- bare m-ZrO$_{2}$(001) + 5.6 HF(ads)/nm² in a rearranged geometry, removal of one surface atom as ZrF4(g), A = 1.07 nm² per surface cell: r²SCAN+rVV10 (remark: not checked against measurements; a rebuilt layer, which a real surface needn't reach; an upper bound) minimum removal energy over the sites sampled, any ligands coming from the surface 5.07 eV
- Ge(111), each top Ge atom capped by one Cl, after adsorption of 4.8 Cl nm⁻², removal of one surface atom as GeCl2(g), A = 1.25 nm² per surface cell: RPBE//r²SCAN+rVV10 (remark: not checked against measurements; a rebuilt layer, which a real surface needn't reach; an upper bound) minimum removal energy over the sites sampled, any ligands coming from the surface 0.32 eV
- (001)-oriented anatase-phase TiO$_{2}$ with HF adsorbed on its previously bare surface at an areal density of 10.9 nm⁻², removal of one surface atom as TiF4(g), A = 1.28 nm² per surface cell: r²SCAN+rVV10 (remark: not checked against measurements; a rebuilt layer, which a real surface needn't reach; an upper bound; the starting surface has a lower form) minimum removal energy over the sites sampled, any ligands coming from the surface 3.15 eV
- initially bare tetragonal SrTiO3(001), TiO2-ended, after replacing 2.5 O per nm² by 2 F each, removal of one surface atom as SrF2(g), 1.21 nm² cell: rev-vdW-DF2//r²SCAN+rVV10 (remark: not checked against measurements; an upper bound) minimum removal energy over the sites sampled, any ligands coming from the surface 4.63 eV
- initially bare rutile GeO$_{2}$(110) surface at HBr coverage of 8.4 nm⁻², removal of one surface atom as GeBr4(g), A = 1.07 nm² per surface cell: rev-vdW-DF2//r²SCAN+rVV10 (remark: not checked against measurements; a rebuilt layer, which a real surface needn't reach; an upper bound; sensitive to the slab's thickness) minimum removal energy over the sites sampled, any ligands coming from the surface 1.08 eV
- clean Ag(111) surface after uptake of 13.9 Br atoms/nm², removal of one surface atom as AgBr(g), A = 0.86 nm² per surface cell: r²SCAN+rVV10 (remark: not checked against measurements; a rebuilt layer, which a real surface needn't reach; an upper bound) minimum removal energy over the sites sampled, any ligands coming from the surface 2.54 eV
- AlN(10-10), with one F on each top Al and one H on each top N, after adsorbing 8.6 HF per nm², removal of one surface atom as AlF3(g), 0.93 nm² cell: r²SCAN+rVV10 (remark: not checked against measurements; a rebuilt layer, which a real surface needn't reach; an upper bound) minimum removal energy over the sites sampled, any ligands coming from the surface 3.04 eV
- clean Nb(110) surface after uptake of 6.5 H atoms/nm², removal of one surface atom as Nb(g), A = 0.92 nm² per surface cell: r²SCAN+rVV10 (remark: not checked against measurements; an upper bound) minimum removal energy over the sites sampled, any ligands coming from the surface 8.20 eV
- Si$_{0.5}$Ge$_{0.5}$(100) with the buckled-dimer p(2×2) reconstruction, originally bare, with an adsorbed Br density of 8.2 atoms nm⁻², removal of one surface atom as SiBr4(g), A = 1.23 nm² per surface cell: RPBE//r²SCAN+rVV10 (remark: not checked against measurements; a rebuilt layer, which a real surface needn't reach; an upper bound; one random arrangement of the alloy) minimum removal energy over the sites sampled, any ligands coming from the surface 1.22 eV
- reconstructed C54 TiSi$_{2}$(001) slab with 7.7 Br per nm² adsorbed, removal of one surface atom as SiBr4(g), A = 1.57 nm² per surface cell: rev-vdW-DF2//r²SCAN+rVV10 (remark: not checked against measurements; a rebuilt layer, which a real surface needn't reach; an upper bound; r2SCAN+rVV10's magnetism here may be an artefact) minimum removal energy over the sites sampled, any ligands coming from the surface 2.43 eV
- initially bare GaAs(110) surface at HCl coverage of 4.4 nm⁻², removal of one surface atom as GaCl(g), A = 1.35 nm² per surface cell: rev-vdW-DF2//r²SCAN+rVV10 (remark: not checked against measurements; an upper bound) minimum removal energy over the sites sampled, any ligands coming from the surface 2.76 eV
- clean Ir(111) surface after uptake of 5.2 O atoms/nm², removal of one surface atom as IrO2(g), A = 0.76 nm² per surface cell: RPBE//r²SCAN+rVV10 (remark: not checked against measurements; an upper bound) minimum removal energy over the sites sampled, any ligands coming from the surface 4.61 eV
- InP(110) + 2.7 Br/nm² (adsorbed on the bare surface), removal of one surface atom as InBr3(g), A = 1.47 nm² per surface cell: RPBE//r²SCAN+rVV10 (remark: not checked against measurements; a rebuilt layer, which a real surface needn't reach; an upper bound) minimum removal energy over the sites sampled, any ligands coming from the surface 3.08 eV
- I-adsorbed Si(111) (θ = 2.6 I/nm², clean starting surface: 2×2 with adatoms and rest atoms), removal of one surface atom as SiI2(g), A = 1.53 nm² per surface cell: RPBE//r²SCAN+rVV10 (remark: not checked against measurements; a rebuilt layer, which a real surface needn't reach; an upper bound) minimum removal energy over the sites sampled, any ligands coming from the surface 3.75 eV
- initially bare β-Si3N4(10-10), after adsorbing 13.6 H per nm², removal of one surface atom as NH3(g), 1.32 nm² cell: rev-vdW-DF2//r²SCAN+rVV10 (remark: not checked against measurements; a rebuilt layer, which a real surface needn't reach; an upper bound) minimum removal energy over the sites sampled, any ligands coming from the surface 0.38 eV
- clean Pd(111) surface after uptake of 3.8 F atoms/nm², removal of one surface atom as Pd(g), A = 0.79 nm² per surface cell: rev-vdW-DF2//r²SCAN+rVV10 (remark: not checked against measurements; an upper bound; its electronic state is in doubt; r2SCAN+rVV10's magnetism here may be an artefact) minimum removal energy over the sites sampled, any ligands coming from the surface 4.52 eV